DFT results

formula	system	method	remark	ligand-uptake reaction energy [eV]
(100) surface of β-ZrF4 with one ZrF4 unit added	reaction Zr* + F* + Hdmae(g) → Zr(dmae)* + HF(g) (dmae = 2-dimethylaminoethoxide) at the added Zr atom (originally bonded to 6 F), periodic surface cell, 1.54 nm² in area	HSE06-D3(BJ)//r2SCAN+rVV10	not checked against measurements	-1.14
SrF2(111)	reaction Sr(CH3COO)* + F* + CH3COOH(g) → Sr(CH3COO)2* + HF(g) at a top Sr atom (originally bonded to 7 F), 1.29 nm² cell	ωB97M-V//r2SCAN+rVV10	not checked against measurements	0.04
fluorinated monoclinic ZrO2(-111), with 18.0 F per nm²	reaction ZrCl* + F* + HCl(g) → ZrCl2* + HF(g) at a top Zr atom (originally bonded to 6 F; already out on the surface, 6.4 Å from its lattice site), in a rebuilt form of the surface, 1.33 nm² cell	r2SCAN+rVV10	not checked against measurements; the surface has many rebuilt forms, and lower ones may exist; the surface is metastable, as it has a lower form	0.25
ZnF2(110) with one added ZnF2 unit	reaction Zn(PMe3)* + PMe3(g) → Zn(PMe3)2* at the added Zn atom (originally bonded to 5 F), 1.65 nm² cell	ωB97M-V//r2SCAN+rVV10	not checked against measurements; a state may be metastable	-1.04
HfF4 (100) with one HfF4 unit added	reaction HfI* + F* + HI(g) → HfI2* + HF(g) at the added Hf atom (originally bonded to 6 F), periodic surface cell, 1.52 nm² in area	r2SCAN+rVV10	not checked against measurements	0.40
SnO2(110) (rutile, fluorinated, F coverage 9.3 nm⁻²)	reaction Sn(N2H4)* + N2H4(g) → Sn(N2H4)2* at a top Sn atom (originally bonded to 5 O and 1 F), periodic surface cell, 1.29 nm² in area	HSE06-D3(BJ)//r2SCAN+rVV10	not checked against measurements; a state may be metastable; sensitive to the slab's thickness	0.53
ScF3(100) at its sixfold site	reaction Sc(PMe3)* + PMe3(g) → Sc(PMe3)2* at a top Sc atom (originally bonded to 6 F), 1.62 nm² cell	r2SCAN+rVV10	not checked against measurements; a state may be metastable	-0.07
CoCl2 (10-14) with one CoCl2 unit added	reaction Co(THF)* + THF(g) → Co(THF)2* at the added Co atom (originally bonded to 4 Cl), periodic surface cell, 1.49 nm² in area	HSE06-D3(BJ)//r2SCAN+rVV10	not checked against measurements	-0.85
fluorinated In2O3(111) surface of the bixbyite phase at a F coverage of 3.4 nm⁻²	reaction In(N2H4)* + N2H4(g) → In(N2H4)2* at a top In atom (originally bonded to 3 O and 3 F), periodic surface cell, 1.78 nm² in area	ωB97M-V//r2SCAN+rVV10	not checked against measurements; a state may be metastable	0.35
SnF4 (001) surface	reaction SnI* + F* + SiI4(g) → SnI2* + SiFI3(g) at a top Sn atom (originally bonded to 6 F), periodic surface cell, 1.65 nm² in area	ωB97M-V//r2SCAN+rVV10	not checked against measurements; a state may be metastable	0.22
α-AlF3(01-12) at its sixfold-coordinated site	reaction Al(CH3)2* + F* + Al(CH3)3(g) → Al(CH3)3* + AlF(CH3)2(g) at a top Al atom (originally bonded to 6 F), periodic surface cell, 1.92 nm² in area	r2SCAN+rVV10	not checked against measurements	0.62
adatom on Ni(111)	reaction Ni* + HCOOH(g) → Ni(HCOO)* + 0.5 H2(g) at the added Ni atom (originally bonded to 3 Ni), periodic surface cell, 1.30 nm² in area	rev-vdW-DF2//r2SCAN+rVV10	not checked against measurements	-1.27
GaF3(01-12) at its sixfold site	reaction GaBr* + F* + HBr(g) → GaBr2* + HF(g) at a top Ga atom (originally bonded to 6 F), 2.01 nm² cell	r2SCAN+rVV10	not checked against measurements; a state may be metastable	-0.01
CuCl (110) surface	reaction Cu* + Cl* + Hacnac(g) → Cu(acnac)* + HCl(g) (acnac = 4-iminopent-2-en-2-olate) at a top Cu atom (originally bonded to 3 Cl), periodic surface cell, 1.60 nm² in area	HSE06-D3(BJ)//r2SCAN+rVV10	not checked against measurements; the whole slab distorted, so it may not be the real surface	0.64
fluorinated α-Al2O3(0001), with 15.3 F per nm²	reaction Al(NH2)2* + F* + NH3(g) → Al(NH2)3* + HF(g) at a top Al atom (originally bonded to 3 O and 3 F), 1.37 nm² cell	HSE06-D3(BJ)//r2SCAN+rVV10	not checked against measurements; a state may be metastable	0.88
MnCl2(10-14)	reaction Mn* + Cl* + iPrOH(g) → Mn(OiPr)* + HCl(g) at a top Mn atom (originally bonded to 5 Cl), 1.58 nm² cell	rev-vdW-DF2//r2SCAN+rVV10	not checked against measurements	0.49